Computed values

Calculations on alpha-Ga2O3(0001) surface (film 9.0 angstroms in thickness) with PBE (remark: doubtful: it includes the strain energy of another functional's geometry) yield an E_surf of 0.98 J/m^2. With r²SCAN+D3(BJ), we obtain for orthorhombic LiTi2O4(010) surface (Imm2) (film 8.0 angstroms in thickness) (remark: doubtful: it includes the strain energy of another functional's geometry) an E_surf of 1.09 J/m^2. Calculations on tetragonal MoGeSi(110) surface (I4mm) (film 4.6 angstroms in thickness) with PET-OMAD-S (machine-learned potential) yield an E_surf of 1.88 J/m^2. With PBEsol, we obtain for δ-TiH2(111) surface (film 7.7 angstroms in thickness) (remark: doubtful: it includes the strain energy of another functional's geometry) an E_surf of 1.58 J/m^2. Calculations on tetragonal HfNi2GaAs(100) surface (I4mm) (film 7.6 angstroms in thickness) with MACE-MPA-0 (machine-learned potential) yield an E_surf of 1.13 J/m^2. With PBEsol, we obtain for the (11-20) surface of PbS (P63mc) (6.2 Å film) an E_surf of 0.49 J/m^2. Calculations on the (001) surface of MnAl12 (Im-3) (3.7 Å film) with WC (remark: doubtful: it includes the strain energy of another functional's geometry) yield an E_surf of 1.28 J/m^2. Calculations on O3-NaTiO2(11-20) surface (film 9.0 angstroms in thickness) with PBE yield an E_surf of 0.98 J/m^2. With PET-OMAD-S (machine-learned potential), we obtain for ε-Au3In(100) surface (film 9.4 angstroms in thickness) an E_surf of 0.81 J/m^2. With PET-OMat-S (machine-learned potential), we obtain for tetragonal IrPd2NiGe2(001) surface (P-4m2) (film 12.9 angstroms in thickness) an E_surf of 1.08 J/m^2. With PBEsol, we obtain for the (11-20) surface of Li2HCl (R-3m) (8.3 Å film) an E_surf of 0.35 J/m^2. Calculations on orthorhombic CsBaI3(010) surface (Pnma) (film 5.2 angstroms in thickness) with MACE-MPA-0 (machine-learned potential) yield an E_surf of 0.11 J/m^2. Calculations on orthorhombic TiPtSi2(100) surface (Pmn2_1) (film 6.1 angstroms in thickness) with PBE yield an E_surf of 1.08 J/m^2. With PET-MAD-S 1.6 (machine-learned potential), we obtain for trigonal SnGe2SeTe2(11-20) surface (P3m1) (film 4.2 angstroms in thickness) an E_surf of 0.22 J/m^2. Calculations on the (110) surface of NbAs (I41md) (7.3 Å film) with optB88-vdW (remark: doubtful: it includes the strain energy of another functional's geometry) yield an E_surf of 1.94 J/m^2. Calculations on the (110) surface of cubic KBH4 (F-43m) (9.5 Å film) with RPBE+D3 yield an E_surf of 0.28 J/m^2. Calculations on monoclinic CuP2(001) surface (P2_1/c) (film 10.5 angstroms in thickness) with MACE-MPA-0+D3(BJ) (machine-learned potential) yield an E_surf of 1.39 J/m^2. Calculations on α-TiO(100) surface (C2/m) (film 16.7 angstroms in thickness) with r2SCAN (remark: doubtful: it includes the strain energy of another functional's geometry) yield an E_surf of 2.47 J/m^2. Calculations on alpha-NaN3(100) surface (film 17.7 angstroms in thickness) with PBEsol yield an E_surf of 0.15 J/m^2. Calculations on tetragonal PbSnSe2(100) surface (P4/nmm) (film 8.7 angstroms in thickness) with SevenNet-0 (machine-learned potential) yield an E_surf of 0.18 J/m^2. With PET-OMAD-S (machine-learned potential), we obtain for hexagonal ScTlS2(11-20) surface (P6_3/mmc) (film 9.5 angstroms in thickness) an E_surf of 0.62 J/m^2. With rSCAN, we obtain for orthorhombic CaHgF4(100) surface (Cmmm) (film 10.9 angstroms in thickness) (remark: doubtful: it includes the strain energy of another functional's geometry) an E_surf of 0.45 J/m^2. Calculations on monoclinic CuGaSSe(010) surface (Cc) (film 3.9 angstroms in thickness) with PBE yield an E_surf of 0.27 J/m^2. Calculations on rocksalt RbF(001) surface (film 14.0 angstroms in thickness) with SevenNet-l3i5 (machine-learned potential) yield an E_surf of 0.16 J/m^2. Calculations on monoclinic ordered Hf0.5Zr0.5O2(100) surface (C2/m) (film 17.7 angstroms in thickness) with PBEsol (remark: doubtful: it includes the strain energy of another functional's geometry) yield an E_surf of 1.06 J/m^2. Calculations on rhombohedral AlInO3(11-20) surface (R3c) (film 5.2 angstroms in thickness) with PBEsol yield an E_surf of 1.28 J/m^2. With PET-OMat-S (machine-learned potential), we obtain for the (001) surface of W2Mo (I4/mmm) (18.9 Å film) an E_surf of 3.90 J/m^2. With MEAM (force field), we obtain for the (11-20) surface of NiAl3 (R-3m) (5.7 Å film) an E_surf of 1.15 J/m^2. With PBEsol, we obtain for rhombohedral ordered AlP0.2As0.8(11-20) surface (R3m) (film 6.0 angstroms in thickness) (remark: doubtful: it includes the strain energy of another functional's geometry) an E_surf of 0.93 J/m^2. Calculations on trigonal Mg3P2(11-20) surface (P-3m1) (film 6.2 angstroms in thickness) with vdW-DF-cx (remark: doubtful: it includes the strain energy of another functional's geometry) yield an E_surf of 1.12 J/m^2. Calculations on hexagonal MoP(11-20) surface (P-6m2) (film 8.1 angstroms in thickness) with optB86b-vdW (remark: doubtful: it includes the strain energy of another functional's geometry) yield an E_surf of 2.78 J/m^2. Calculations on L12 LiAl3(111) surface (film 4.6 angstroms in thickness) with LDA (VWN) (remark: doubtful: it includes the strain energy of another functional's geometry) yield an E_surf of 0.89 J/m^2.